DFT results

[DD-PBE0 on r2SCAN+rVV10 geometries] rutile TiO2, (110) film at -3% biaxial strain, space group Imma (remark: not checked against measurements; functionals give different space groups): calculated E_gap = 3.23 eV
[HSE06 on r2SCAN+rVV10 geometries] polar orthorhombic (Pca21) ZrO2 with Gd on 6.25% of the cation sites and compensating vacancies on 1.56% of the O sites, stress-free, one quasi-random Zr30Gd2O63 cell, uniform polarization reversal with oxygen crossing the cation planes, through Pbcm (remark: 4f levels left out): calculated E_gap (at the transition state) = 4.63 eV
[r2SCAN+rVV10] Y-doped rocksalt Zn0.67Mg0.33O with Y on 4.17% of cation sites and charge-compensating cation vacancies on 2.08%, fully relaxed Zn29Mg16Y2O48 supercell, one special quasi-random structure (remark: the same calculation in HSE06 missed its lab check): calculated E_gap (counting any defect levels) = 2.34 eV
[HSE06] Yb-doped wurtzite GaN with Yb on 8.33% of cation sites, fully relaxed Ga44Yb4N48 supercell, one special quasi-random structure (remark: this method missed its lab check; 4f levels left out): calculated E_gap (counting any defect levels) = 3.19 eV
[rev-vdW-DF2 with spin-orbit coupling] 4-layer stack of InSe in AbbA BccB CaaC AccA stacking, bottom-up stacking notation, uppercase anions (remark: not checked against measurements): calculated E_gap = 0.58 eV
[r2SCAN+rVV10] monoclinic P21/c HfO2 with uncompensated V_O on 1.56% of the O sites, coherent with the polar phase's (111) plane at 0% biaxial strain, in its own energetically preferred orientation, Hf32O63 simulation cell (remark: not checked against measurements; the monoclinic phase is strongly distorted): calculated E_gap (counting any defect levels) = 2.12 eV
[HSE06 on r2SCAN+rVV10 geometries] vacancy-compensated Sc-doped Hf0.5Zr0.5O2 (monoclinic, P21/c) with 6.25% Sc on cation sites and 1.56% vacancies on O sites, polar-phase (001) in-plane lattice, ε∥ = +2%, this phase in its lowest-energy epitaxial orientation, single quasirandom Hf15Zr15Sc2O63 supercell (remark: not checked against measurements): calculated E_gap (counting any defect levels) = 5.03 eV
[PBEsol] Y-doped wurtzite Al0.75Sc0.25N with Y on 8.33% of cation sites, film orientation (0001), +2% biaxial strain, Al32Sc12Y4N48 simulation cell, one quasi-random structure (remark: the same calculation in HSE06 missed its lab check): calculated E_gap (counting any defect levels) = 2.79 eV
[LDA] antipolar Pbca-Hf0.5Zr0.5O2 with 12.5% of the host cations replaced by gadolinium and 12.5% by niobium, fully relaxed Hf12Zr12Gd4Nb4O64 supercell, one special quasi-random structure (remark: not checked against measurements; 4f levels left out): calculated E_gap (counting any defect levels) = 2.91 eV
[r2SCAN+rVV10] (31-40)-plane 180° domain wall of wz-ZnO, array of kinks spaced 3.5 cells apart on an IDB*, wall moves as the kinks move, +2% equibiaxial strain in the (0001) plane (remark: not checked against measurements; small changes of the gap are unreliable): calculated E_gap (of a single domain, on the supercell's k-mesh) = 1.23 eV, calculated E_gap (with the walls, on the supercell's k-mesh) = 1.22 eV, ΔE_VBM relative to a single domain = 0.02 eV, conduction band edge energy referenced to the single-domain conduction band edge = 0.02 eV
[HSE06] P21/c-phase HfO2 with 12.5% of the cation sites taken by Ta and 6.25% of the anion sites taken by N, fully relaxed Hf28Ta4O60N4 supercell, one special quasi-random structure (remark: not checked against measurements): calculated E_gap (counting any defect levels) = 4.65 eV
[HSE06] Sc-doped wurtzite GaN with Sc on 12.5% of cation sites, fully relaxed Ga42Sc6N48 supercell, one special quasi-random structure (remark: this method missed its lab check): calculated E_gap (counting any defect levels) = 3.44 eV
[HSE06 on r2SCAN+rVV10 geometries] (100) 180° DW in polar Pca21-phase Hf0.5Zr0.5O2, with the tetragonal pattern kept and the polar layers in register, cations ordered in planes that alternate along a (remark: not checked against measurements): calculated E_gap (of a single domain, on the supercell's k-mesh) = 5.73 eV, calculated E_gap (with the walls, on the supercell's k-mesh) = 5.64 eV, ΔE_VBM relative to a single domain = 0.04 eV, conduction band edge energy referenced to the single-domain conduction band edge = -0.06 eV
[r2SCAN] monoclinic P21/c ZrO2 doped with 3.12% Ti on the cation sites, fully relaxed Zr31TiO64 supercell, one special quasi-random structure (remark: not checked against measurements): calculated E_gap (counting any defect levels) = 3.40 eV
[HSE06 on r2SCAN+rVV10 geometries] wurtzite Al0.75Sc0.25N with La on 8.33% of the cation sites, (0001) film at 0% biaxial strain, one quasi-random Al32Sc12La4N48 cell, uniform polarization reversal through the layered hexagonal structure: calculated E_gap (at the transition state) = 2.54 eV
[LDA] orthorhombic antipolar ZrO2 (space group No. 61, Pbca) containing titanium on 6.25% of its cation sites, fully relaxed Zr30Ti2O64 supercell, one special quasi-random structure (remark: not checked against measurements): calculated E_gap (counting any defect levels) = 3.06 eV